First-principles data

With OFR2, we obtain for Ga2AgZr in P4/mmm, tetragonal a volume of 17.1 Å³/atom.
With PET-OMat-S (machine-learned potential), we obtain for CsLiCdS2 in I-4m2 a bulk modulus of 24 GPa.
With HSE06 hybrid DFT, we obtain for Ni3Fe3Sb2As in P-6, hexagonal (remark: not the ground state) a volume of 15.2 Å³/atom.
With GGA-PBEsol, we obtain for SrCd2TeO6 in R-3 a static dielectric constant of 17.1.
Calculations on VCa5O6 in C2/m, monoclinic (+1% uniaxial strain along [010]) with MACE-MPA-0 (machine-learned potential) (remark: not the ground state) yield a volume of 13.6 Å³/atom.
Calculations on CsLaSe2O8 in P-3m1 with r2SCAN meta-GGA yield a volume of 21.7 Å³/atom.
Calculations on NaLiZnTe2 in P3m1 with r2SCAN meta-GGA yield a hole mass (harmonic mean over directions) of 0.463 m_e.
With r2SCAN meta-GGA, we obtain for Co4AlNb in F-43m, cubic a formation energy of -0.08 eV/atom.
Calculations on Tl2PbSe2O8 in R-3m, rhombohedral with SevenNet-l3i5 (machine-learned potential) (remark: without LO-TO splitting) yield a highest zone-center phonon frequency of 814 cm-1.
Calculations on Ca3PBr3 in Pm-3m, cubic (-1.5% uniaxial strain along [001], other dimensions held) with DFT-LDA yield an energy relative to the unstrained cell of 2.165 meV/atom and a uniaxial stress, positive in tension of -1.792 GPa.
Calculations on Ag3Pt in Pm-3m, cubic with HSE06 hybrid DFT yield a volume of 16.8 Å³/atom.
Calculations on WMoO6 in R3m (at 2 GPa) with revPBE0 yield a lowest optical phonon at the zone centre (negative if imaginary) of -32.27 cm⁻¹.
With MACE-MPA-0 (machine-learned potential), we obtain for Ru2YSiP in I4mm, tetragonal (on the lattice of YFe2SiP) (remark: without LO-TO splitting) a highest zone-center phonon frequency of 459 cm-1.
Calculations on BeCd3S4 in P-43m (on the lattice of BeZn3S4) with WC yield a calculated band gap of 2.05 eV.
With rVV10, we obtain for GdHBr2 in P63/mmc, hexagonal (on the lattice of ErHBr2) a lowest optical phonon at the zone centre (negative if imaginary) of 21.70 cm⁻¹.
With DFT-LDA, we obtain for ZrSSe in P3m1, trigonal (+3% biaxial strain in the (0001) plane) an energy relative to the unstrained cell of 16.95 meV/atom and a mean in-plane stress, positive in tension of 4.125 GPa.